Calculations on the reaction Rh(acac)(CO)2* → Rh(acac)(CO)* + CO* on Rh(111) precovered with 1.3 acac per nm² (1.57 nm² cell, acac: acetylacetonate) with rev-vdW-DF2 yield a length of the breaking Rh-C bond in the transition state of 2.24 Å, a magnitude of the imaginary frequency at the transition state in the rigid-slab approximation of 201 cm-1, a q_Bader(ads) at the TS of -0.48 e and a ZPE(TS) − ZPE(reactant state) of -0.04 eV.